formula, space group, method, result
BiAsO4, P21/c, r2SCAN+rVV10, theoretical band-gap energy 3.96 eV
CaMgHf3C2O3, "R3m, No. 160", r²SCAN, volumetric mass density 9.24 g/cm3; energy above the convex hull of competing phases 98 meV atom⁻¹; E_coh 6.85 eV atom⁻¹; density of states at the Fermi level 0.12 per eV per atom